Computed values

r²SCAN+SOC predicts that orthorhombic GaAl2Bi3 in Imm2, #44 has a formation energy from the elements of 0.03 eV per atom.